First-principles data

1. Nb$_{2}$RuPd in #123: r²SCAN resistivity times mean free path along worst axis 6.57 ×10⁻¹⁶ Ω m²